First-principles data

crystal & space group & system & theory & remark & result \\
\hline
IrCo5Al6 & C2/m & Cu substituting for Co (site 1 of 3), 1 in 15 & GGA-PBEsol & - & density of states within about 0.4 eV of the Fermi level 0.482 states/eV per atom \\
monoclinic Ba₄Ga₂O & P2₁/m & neutral gallium vacancy (6-fold site), 28 atoms/cell & HISS & - & density of states within about 0.4 eV of the Fermi level 0.585 states/eV per atom \\
monoclinic WTi₃O₈ & C2 & nitrogen substituting for oxygen (site 3 of 3), substituted fraction x = 1/24 & HSE & doubtful: the cells may be in different spin or electronic states, so their differences needn't come from the stated change & density of states within about 0.4 eV of the Fermi level 0.074 states/eV per atom; spin polarisation near the Fermi level 68.50 %; net spin moment of the cell 4.956 μB; largest spin moment on one atom 0.507 μB \\
La3Cu4P4O2 & I4/mmm & neutral Cu-on-P antisite (4-fold site), 26-atom cell & GGA-PBEsol & - & density of states within about 0.4 eV of the Fermi level 0.181 states/eV per atom \\